Simulation summary

At the r2SCAN molecular dynamics level, the recoil ejection of HfF from the surface of initially bare amorphous HfO2 surface with O replaced by 2 F (10.0 per nm²) (outward-normal kick to the whole HfF group incl. shared ligands, 3 Hf-O, 2 Hf-F and 1 F-Hf bonds to the surface, Hf 3.39 Å below the highest atom, 1.19 nm² cell, 0 K, one trajectory, 18.36 eV recoil, departing fragment = kicked atoms plus ligands that stayed on them, minus any that broke away) (remark: may be off, as the trajectory didn't conserve energy well; a learned potential made the glass) shows a rise of the leaving fragment at t = 13.82 fs of 0.57 angstrom, a rise of the leaving fragment at t = 25.42 fs of 1.01 angstrom, a rise of the leaving fragment at t = 41.31 fs of 1.53 angstrom, a rise of the leaving fragment at t = 60.59 fs of 2.05 angstrom, a rise of the leaving fragment at t = 80.94 fs of 2.56 angstrom and a rise of the leaving fragment at t = 102.47 fs of 3.04 angstrom.